Q: What does DFT-r2SCAN give for the (100) surface of Ag2Cu5 in I4/mmm (6.9 Å film)?
A: The vacuum work function is 4.2 eV.

Task: estimate the DFT (LDA) result for a neutral vacant Se site (VSe) (next to 1 Mn and 2 Sn) in a sheet of Mn1 Se4 Sn1 (36-atom supercell).
Answer: vacuum work function 5.4 eV

Q: What does DFT-r2SCAN give for the (100) surface of CaPdZn2Ge in Imm2 (4.1 Å film)?
A: The vacuum work function is 3.9 eV.

Q: What does DFT-r2SCAN give for the (100) Bi1 Ca1 Cu1 surface in P4/nmm (11.3 Å thick)?
A: The vacuum work function is 3.2 eV.